DFT results

the gas-phase reaction AlH(CH3)F → AlF + CH4 was studied in ωB97M(2)//PBE0-D3(BJ) (remark: not checked against measurements), where its enthalpy change for the reaction at 298 K equals 43.7 kJ mol⁻¹.

Within a collision-limit estimate on PBE0-D3(BJ), the gas-phase reaction YCl3(OH2) → YCl3 + H2O (remark: not checked against measurements) is found to have a log10 of an upper bound on the high-pressure rate constant in s⁻¹ at 200 °C of 4.0, a log10 of an upper bound on the high-pressure rate constant in s⁻¹ at 300 °C of 6.1 and a log10 of an upper bound on the high-pressure rate constant in s⁻¹ at 400 °C of 7.6.

A C atom (in C8H10O2Ru; bonded to 3 H and C; 5.6 Å above the adsorbate-free surface's top heavy atom) of the adsorbed product of the step Ru(dmbd)(CO)3 → Ru(dmbd)(CO)2* + CO* (dmbd = 2,3-dimethylbutadiene) on pristine TiN (100) facet (coverage 0.86 per nm²) was studied in RPBE ΔSCF on r2SCAN+rVV10 geometries (remark: its lab check passed, but had no case like this; the product may have lower forms; the hole is probably overscreened in this small cell; a charge-transfer final state, so the main line may lie higher), where its C 1s core-level binding energy (CLBE, Fermi-level reference, aligned to one measured peak) equals 285.57 eV.

Within HSE, WBe12 [I4/mmm] (r2SCAN structure) is found to have a ballistic conductance per unit area across the (001) plane of 0.370 ×10¹⁵ S/m², a ballistic conductance per unit area across the (100) plane of 0.262 ×10¹⁵ S/m², a ballistic conductance per unit area across the (110) plane of 0.276 ×10¹⁵ S/m², a ballistic conductance per unit area across the (101) plane of 0.347 ×10¹⁵ S/m² and a ballistic conductance per unit area across the (111) plane of 0.333 ×10¹⁵ S/m².

electron-impact ion-pair formation from gas-phase W(CO)5 producing W(CO)4⁻ and CO⁺ was studied in B2GP-PLYP-D3(BJ)//ωB97X-D3(BJ) (remark: not checked against measurements), where its thermochemical threshold at 0 K equals 14.03 eV.

the gas-phase reaction MoO2Br2 + Si(CH3)(OSiH3)3 → MoO(OSi(OSiH3)3)(CH3)Br2 (second reactant: a molecular model of a methyl; surface modeled: a low-k organosilicate) was studied in PW6B95-D3(BJ)//ωB97X-D3(BJ) (remark: not checked against measurements), where its molar reaction enthalpy ΔrH at T = 298 K equals -42.3 kJ mol⁻¹.

Within harmonic transition-state theory on optB88-vdW//rev-vdW-DF2, the Ru(0001) surface reaction step Zn(C2H5)2F(s) + RuOF3(s) → RuO(C2H5)F3(s) + Zn(C2H5)F(s), with (s) denoting an adsorbed surface species (remark: the same calculation in rev-vdW-DF2 missed its lab check on barriers; further bonds break past the saddle) is found to have a log10 k_fwd (s⁻¹ per site, unit coverages) at 200 °C of 6.0, a log10 k_fwd (s⁻¹ per site, unit coverages) at 300 °C of 7.1, a log10 k_fwd (s⁻¹ per site, unit coverages) at 400 °C of 8.0 and a log10(k_rev/s⁻¹) at 300 °C, per site at unit coverages of 3.3.

Within rev-vdW-DF2 on r2SCAN+rVV10 geometries, the reaction Si-CH3 + H2S → Si-SH + CH4 of one molecule with one Si-CH3 bond in Si36N22C28H54 model of a-SiCN:H at 39 at% H (at one 1.87 Å bond picked as typical, with the attacked Si bonded to 1 H and 3 C, and the leaving C to 3 H and 1 Si at angles of 105°, 113° and 114° to the bond) (remark: barely checked against measurements; the glass is a bond-switching model; probably about 0.2 eV too low, to judge by coupled cluster on molecules; the highest of 2 saddles) is found to have a saddle-point energy (isolated molecule + pristine glass taken as zero) of 1.88 eV and an Ea (from the molecule's lowest state next to the bond) of 2.13 eV.

LaRhIn2 [Cmcm] (r2SCAN structure, axes a < c < b) was studied in GGA-PBEsol, where its mean Fermi velocity vF equals 5.43 ×10⁵ m/s.

the gas-phase dissociative ionization e⁻ + WO2H2 → W(O)H2⁺ + O + 2 e⁻ was studied in ωB97M-V//ωB97X-D3(BJ) (remark: not checked against measurements), where its thermochemical threshold at 0 K equals 15.74 eV.

Within r2SCAN-D4/SMD//B3LYP-D4, the aqueous cleavage of the Al-N bond of [Al(OH)3-NH2]⁻ (a cluster model of AlN in an alkali) by H3PO4 (3 further explicit waters, etchant at 1 mol/L, a path on which the metal first binds the new group) (remark: this method missed its lab check; includes the metal's uptake of water; the metal may hold too few waters) is found to have a complexation free energy at 25 °C (reactant complex minus separated reactants) of -103.4 kJ mol⁻¹, a ΔG of TS1 for Al-O bond formation at 25 °C with respect to the separate reactants of -92.5 kJ mol⁻¹, a relative free energy of the pre-cleavage intermediate carrying a new non-aqua ligand on the metal (25 °C, sum of isolated reactants set to zero) of -126.3 kJ mol⁻¹, a ΔG‡(TS2) with respect to the separated reactants for Al–N bond scission at 25 °C of -102.3 kJ mol⁻¹ and a Gibbs free energy of the product complex relative to the separated reactants at 25 °C of -147.2 kJ mol⁻¹.

Within PBE0-D3(BJ)/SMD//B3LYP-D4, the Si-H cleavage reaction between the OH⁻ anion and SiGe in aqueous media (cluster model: Si(GeH3)3-H) (3 further explicit waters, etchant at 1 mol/L, associative path) (remark: this method missed its lab check; the change with temperature is unreliable) is found to have a log10 of the pseudo-first-order Eyring rate constant per bond in s⁻¹ at 80 °C and 1 mol/L etchant of -0.3.

Within rev-vdW-DF2, Ni(PF3)2(a) → Ni(PF3)(a) + PF3(a) at the Si-terminated NiSi2(111) surface (remark: this method puts whole depositions too far uphill) is found to have a ΔEr (each adsorbed species calculated separately) of -0.03 eV.

Within B2GP-PLYP-D3(BJ)//ωB97X-D3(BJ), electron-impact polar dissociation of RuBr gas to Br⁻ + Ru⁺ (remark: not checked against measurements; an atom's spin-orbit lowering may be too small) is found to have a thermochemical threshold at 0 K of 7.15 eV.

Within r²SCAN, a Zn atom (bonded to 4 O; 3.45 Å from the defect) at interstitial H (charge -1; as a hydroxyl; nearest metals Zn at 2.5 Å, Ga at 2.5 Å, In at 2.6 Å, In at 2.7 Å and Zn at 3.0 Å) in amorphous InGaZnO4 of low density (5.24 g/cm³) (remark: not checked against measurements; a learned potential made the glass; metals trap two of the electrons, and in HSE06 such forms are almost never as stable as charge +1; includes a lasting rearrangement of the glass; without the cell's charged background, about 0.2 eV higher per unit of positive charge; with the core hole its sign may differ) is found to have a Zn 1s binding energy shift without final-state effects, relative to the Zn average in the defect-free film of 0.19 eV and an initial-state ΔBE(Zn 1s) vs. the same atom without the defect of 0.50 eV.

Within HSE06 ΔSCF on r2SCAN geometries, an O atom (neighbours Zn at 1.95 Å (which has 4 O), Ga at 1.99 Å (5 O), In at 2.10 Å (5 O)) in In-Ga-Zn oxide (amorphous, 4:2:3 metal atomic ratio) (defect-free, quenched sample 2) (remark: not checked against measurements; a learned potential made the glass) is found to have an O 1s core-level binding energy shift relative to the O average in the defect-free film of 0.13 eV.

The reaction Ga* + F* + SiI4(g) → GaI* + SiFI3(g) at a top Ga atom (originally bonded to 5 F) on fivefold site on the (01-12) surface of GaF3 (2.01 nm² cell) was studied in rev-vdW-DF2//r2SCAN+rVV10 (remark: not checked against measurements; a state may be metastable), where its ligand-uptake reaction energy equals -0.90 eV.

Within a collision-limit estimate on CCSD(T)//PBE0-D3(BJ), the gas-phase reaction W(CF3)F5 → WF5 + CF3 (remark: not checked against measurements) is found to have a log10 of an upper bound on the high-pressure rate constant in s⁻¹ at 200 °C of 1.8, a log10 of an upper bound on the high-pressure rate constant in s⁻¹ at 300 °C of 4.9 and a log10 of an upper bound on the high-pressure rate constant in s⁻¹ at 400 °C of 7.1.

the gas-phase reaction Hf(CH3O)3Cp + cyclo[OSiH2OSiH2OSiH2] → Hf(OSiH2OSiH2OSiH2(cyclo[CHCHCHCHCH]))(CH3O)3 (second reactant: a molecular model of a siloxane ring of three Si; surface modeled: silica) was studied in ωB97X-D3(BJ), where its reacting Hf-C bond length in reactant 1 equals 2.51 Å, its BO_Mayer(Hf–C) of the reacting bond in reactant 1 equals 1.56, its q_Hirshfeld(Hf) in the first reactant equals 0.73 e, its d(Si–O) of the reacting bond in the second reactant equals 1.64 Å, its Mayer bond order of the reacting Si-O bond in the second reactant equals 1.11 and its Hirshfeld charge of the reacting Si atom in the second reactant equals 0.51 e.

Mn substituting for Si at the Σ11 (113)[1-10] symmetric tilt grain boundary in fluorite CoSi2 (substituting for Si 1.4 Å from the boundary plane, one solute atom per 0.94 nm²) was studied in r²SCAN (remark: not checked against measurements), where its impurity segregation energy with respect to a substitutional lattice site in bulk CoSi2 (negative if bound) equals -0.62 eV.

Within r2SCAN+rVV10, a free-standing (010) slab of polar orthorhombic (Pca21) HfO2 with 6 cation layers (polar axis c, with 2 HCl taken up on each face per 26 Å² cell) (remark: not checked against measurements; sensitive to the arrangement of H) is found to have an absolute vacuum-level difference between the two surfaces of 0.00 eV and an ionisation energy minus that of the adsorbate-free film (taken from the bulk valence band edge, mean of both sides) of 0.91 eV.

The reaction H2(g) + Cl* → H* + HCl(g) (exchange with a surface group; the two bonds swap partners) at a surface Si atom on Cl-covered Si(001)-2×1, strained by −3.0% in its plane (2.22 nm² cell) was studied in r2SCAN+rVV10, where its change in activation energy on including ZPE, with the adsorbed state as the initial state equals 0.03 eV, its ZPE correction to the transition state energy, referenced to the separated reactants equals 0.06 eV, its zero-point energy correction to the adsorption energy before reaction equals 0.03 eV and its ΔE_ZPE of the overall reaction, from separated reactants to separated products equals 0.08 eV.

NH3* → NH2* + H* on Mo(110) precovered with 4.5 N(CH3)2/nm² (1.12 nm² cell) was studied in RPBE//rev-vdW-DF2 (remark: the barrier may be too high, as the path starts above the reactants' lowest state; the layer rearranges into a higher form than its reference, and a lower one may exist; any barrier to entering the layer is left out), where its Ea,app (from the gas-phase reactant) equals 1.11 eV.

Within LDA, Ruddlesden-Popper Sr2TiO4 with 2 Al for Ti and 1 O vacancy in 4 formula units (lowest arrangement found, stress-free, space group Cmmm, the ideal Ruddlesden-Popper cell's axes a ≤ b) (remark: the same calculation in PBEsol on the r2SCAN+rVV10 structure missed its lab check) is found to have a clamped-ion permittivity ε∞,a of 4.45, a high-frequency dielectric constant along b of 4.46 and a clamped-ion dielectric constant in the c direction of 4.31.

SiClF adsorbed on Ni/Si-terminated NiSi(010) (axes b < a < c) was studied in rev-vdW-DF2, where its Bader charge on the adsorbate (net) equals -0.26 e, its ΔWF on adsorption, 1.16 nm² per adsorbate equals 0.17 eV and its upper end of the adsorbate's harmonic vibrational spectrum equals 838 cm⁻¹.

CH3C(N)NCO adsorbed on Cu(111) was studied in optB88-vdW//rev-vdW-DF2 (remark: the same calculation in rev-vdW-DF2 missed its lab check), where its energy of formation from CH4(g), NH3(g), H2O(g) and H2(g) equals 5.00 eV.

Within binary-encounter-Bethe (BEB) theory on Hartree-Fock orbitals with an ωB97M-V threshold, gaseous As(SH)3 (name: tris(sulfanyl)arsine) (remark: not checked against measurements) is found to have a peak electron-impact TICS of 15.6 Å² and an electron energy at which the ionization cross section peaks of 60 eV.

A Na-for-Hf substitution (Na_Hf) in ordered Hf0.5Zr0.5O2 [P2_1] (an ordered alloy) was studied in r²SCAN (remark: this charge state isn't settled), where its Bader charge on Na for defect charge state q = +2 equals 0.87 e, its Bader charge on Na for defect charge state q = 0 equals 0.87 e, its Bader charge on Na for defect charge state q = -1 equals 0.87 e and its Bader charge on Na for defect charge state q = -3 equals 0.87 e.

Within transition-state theory with Eckart tunneling on PW6B95-D3(BJ)//ωB97X-D3(BJ), the vapor-phase ligand metathesis of MoOF4 with SiH2Cl2 giving MoH(O)F3 and SiHCl2F (remark: not checked against measurements) is found to have a log10 k at 100 °C (high-pressure limit, k in cm³ molecule⁻¹ s⁻¹) of -24.5, a log10 k at 200 °C (high-pressure limit, k in cm³ molecule⁻¹ s⁻¹) of -22.4, a log10 k at 300 °C (high-pressure limit, k in cm³ molecule⁻¹ s⁻¹) of -21.1 and a log10 k at 400 °C (high-pressure limit, k in cm³ molecule⁻¹ s⁻¹) of -20.1.

Nitrogen displaced off-center from the ruthenium lattice site in Ru2Al3 [I4/mmm] was studied in PBEsol + defect scattering theory (remark: not checked against measurements), where its isotropic average of the dilute-limit defect resistivity per at.% equals 52.0 μΩ cm per at.%.

a single hydrogen atom adsorbed on the clean β-Si3N4(0001) surface (coverage 0.67 per nm²) was studied in r2SCAN+rVV10 (remark: the surface is metastable, as it has a lower form), where its shortest H_ads–N_surf bond distance equals 1.01 Å.

Within r2SCAN on r2SCAN+rVV10 geometries, a Cl atom (in Cl2Ga; bonded to Ga, and to Al of the surface) of reacted GaCl3 (split into Cl2Ga (on Al and Ni) and Cl (on Al and Ni)) on pristine NiAl (110) facet (coverage 1.08 per nm²) (remark: other products may be lower) is found to have a Bader atomic charge q(Cl) in the electronic ground state of -0.71 e, a Bader charge of Cl with the core hole (hole charge included) of -0.07 e and a gain in QTAIM electron population of the adsorbate due to the core hole (exaggerates the charge transfer) of 0.57.